Relaxed structures from a DFT study of a free-standing (101) film of 2 cation layers cut from tetragonal (P42/nmc) HfO2; indexed on a 3.6 × 3.6 × 5.2 Å cell, with 4 × (O replaced by 2 F) on each face per 45 Å² cell

They can include metastable forms, forms that only their symmetry keeps from distorting, and reference structures, such as a clean host or a free molecule. Many lattices were held, and may come from another functional. Learned potentials proposed many of the starting structures, and made any amorphous part.

A film (16 F, 8 Hf and 8 O atoms), relaxed in r2SCAN+rVV10:
32
Lattice="7.1306 0 0 3.5653 6.2695 0 0 0 21.5" pbc="T T F"
F 5.805 2.055 7.011
F 1.314 1.316 7.283
F 9.469 5.765 7.564
F 3.602 2.72 8.184
O 3.448 0.199 8.322
F 5.041 4.77 8.354
Hf 5.179 1.225 8.587
O 8.538 3.47 8.941
Hf 1.945 1.413 9.062
Hf 3.105 4.595 9.063
F 7.164 0.636 9.305
Hf 6.951 4.733 9.451
F 5.999 2.862 9.619
O 8.744 5.805 10.004
F 3.83 1.778 10.328
O 5.621 5.979 10.5
O 3.309 4.2 10.998
F 1.535 2.132 11.171
O 7.317 4.373 11.495
F 6.496 1.047 11.881
Hf 9.111 5.445 12.048
F 5.332 3.273 12.194
Hf 3.421 2.496 12.437
Hf 5.826 5.583 12.435
O 3.957 0.439 12.558
Hf 7.317 2.684 12.912
F 3.889 5.409 13.145
O 9.048 3.711 13.177
F 1.764 1.189 13.315
F 6.591 4.414 13.936
F 4.051 2.592 14.216
F 6.693 1.854 14.489

A film (16 F, 8 Hf and 8 O atoms), relaxed in r2SCAN+rVV10:
32
Lattice="7.1306 0 0 3.5653 6.2695 0 0 0 21.4" pbc="T T F"
F 5.396 1.429 7.011
F 1.74 2.017 7.532
F 3.063 4.311 7.517
F 7.697 4.253 7.481
F 3.398 0.239 8.383
F 5.393 3.75 8.389
F 0.18 0.272 8.464
Hf 5.38 1.397 8.875
Hf 7.132 4.573 9.238
Hf 1.841 1.423 9.303
Hf 3.608 4.513 9.292
O 3.756 2.367 9.583
O 6.947 2.353 9.832
F 8.914 3.521 9.766
O 8.91 5.82 9.834
O 5.351 5.618 9.993
O 7.139 4.537 11.407
F 7.141 0.364 11.632
O 1.975 1.533 11.568
O 3.577 4.335 11.567
O 5.167 1.519 11.817
Hf 7.084 2.462 12.096
Hf 8.881 5.642 12.108
Hf 5.356 5.582 12.162
Hf 3.544 2.488 12.525
F 8.743 3.614 12.94
F 3.53 0.136 13.008
F 5.525 3.647 13.014
F 7.181 1.866 13.865
F 9.427 5.845 13.883
F 4.794 5.9 13.921
F 3.53 2.455 14.389

A film (16 F, 8 Hf and 8 O atoms), relaxed in r2SCAN+rVV10:
32
Lattice="7.1306 0 0 3.5653 6.2695 0 0 0 22.6" pbc="T T F"
F 5.223 1.729 7.013
F 3.384 4.161 7.495
F 7.584 1.843 8.191
F 5.919 6.189 8.486
F 8.324 5.901 8.572
Hf 5.605 1.507 8.822
O 5.647 3.572 9.172
Hf 3.587 4.049 9.37
F 10.6 6.126 9.409
O 3.691 1.969 9.514
Hf 1.742 1.433 9.747
O 8.764 3.571 9.738
Hf 7.061 4.839 9.846
F 6.924 1.788 10.71
O 5.721 6.086 10.879
F 8.487 5.996 11.128
F 3.991 4.157 11.471
O 6.756 4.067 11.721
F 1.987 2.094 11.89
Hf 5.416 5.313 12.753
O 7.279 0.312 12.862
Hf 7.169 2.45 12.852
O 5.22 1.914 13.086
F 9.009 4.027 13.188
Hf 8.89 6.103 13.229
O 3.264 0.311 13.427
Hf 3.307 2.376 13.778
F 4.154 4.25 14.028
F 6.559 3.965 14.114
F 1.328 2.041 14.41
F 9.092 5.987 15.104
F 3.689 2.152 15.587

A film (16 F, 8 Hf and 8 O atoms), relaxed in r2SCAN+rVV10:
32
Lattice="7.1306 0 0 3.5653 6.2695 0 0 0 21.4" pbc="T T F"
F 7.769 4.516 7.006
F 4.974 1.247 7.103
F 2.227 0.048 7.669
F 2.776 2.943 7.992
O 5.237 3.56 8.354
F 10.166 5.962 8.356
O 7.453 2.257 8.707
Hf 6.975 4.453 8.689
Hf 5.548 1.572 8.866
F 4.07 0.093 9.189
Hf 2.052 1.387 9.154
Hf 3.7 4.354 9.379
F 8.757 4.236 9.775
O 5.3 5.642 9.938
O 3.769 2.319 10.133
F 6.152 0.59 10.678
F 6.35 3.296 10.721
O 1.601 1.566 11.266
O 3.636 4.512 11.461
F 7.309 5.919 11.623
Hf 5.236 5.801 12.019
Hf 3.319 2.498 12.244
F 8.431 3.792 12.209
Hf 6.953 2.313 12.532
O 5.048 1.628 12.691
Hf 9.091 5.701 12.711
O 7.264 0.325 13.044
F 5.902 4.193 13.043
F 2.595 0.942 13.407
F 3.143 3.837 13.729
F 7.528 2.638 14.295
F 8.298 5.639 14.394
